Simulation summary

At the r2SCAN+U level, monoclinic Mn2P5O16 in P2/c shows a saturation magnetic polarisation Js of 0.27 T.

At the r2SCAN+U level, monoclinic Fr2Cu3FeF12 (francium copper iron fluoride) in C2/m shows a saturation magnetic polarisation Js of 0.13 T and a P(EF) of 75 %.

According to r2SCAN, Ba4TiIr3O12 in R-3m has a saturation magnetic polarisation Js of 0.030 T and a P(EF) of -20 %.

According to r2SCAN, monoclinic Sr6ScRu2O12 (strontium scandium ruthenium oxide) in C2/m has a saturation magnetic polarisation Js of 0.20 T and a P(EF) of -100 %.